isolated neutral Sc–Pt atom pair, zero of energy at infinitely separated atoms, lowest electronic state obtained by scalar-relativistic r²SCAN (remark: not checked against measurements; lacks spin-orbit coupling, which matters here) => interaction energy (1.6 Å apart) 1.954 eV, interaction energy (1.8 Å apart) -3.410 eV, interaction energy (2 Å apart) -5.174 eV
clean α-Al$_{2}$O$_{3}$(0001) slab, C atom (bonded to 2 H, O and C) of intact adsorbed EtOH, adsorbed at an areal density of 0.73/nm² by r²SCAN on r²SCAN+rVV10 geometries => Bader charge of C (ground state) 0.39 e, Bader charge of C (with the core hole, counting its charge) -0.61 e, adsorbate's gain of Bader electrons with the core hole (which overstates the charge transfer) 0.11
(Sr + F)-doped rutile TiO$_{2}$ (8-f.u. cell, 1 Ti replaced with Sr, 2 O replaced with F), Imm2 symmetry, lowest in energy of the configurations tested, zero-stress cell, axes as in ideal rutile (a ≤ b), single domain at constant strain and 0 K by r²SCAN+rVV10 with PBEsol's Born charges and ε∞ (remark: this method missed its lab check; undoped rutile TiO2 comes out much too soft) => mean static permittivity 33.8, static permittivity along a 35.4, static permittivity along b 35.4, static permittivity along c 30.6
clean NiSi(010) surface (indexed in Pnma with b as the shortest axis), C atom (in C3NiO3; bonded to O and Ni; one of 2 alike) of reacted Ni(CO)4 (split into C3NiO3 (on Ni and Si) and CO (on Ni)), adsorbed at an areal density of 0.89/nm² by r²SCAN+rVV10 (remark: the thin slab distorts; the surface is metastable, as it has a lower form; other products may be lower) => bond length C-O 1.14 Å, bond length C-Ni 1.79 Å, height above the adsorbate-free surface's top heavy atom 2.9 Å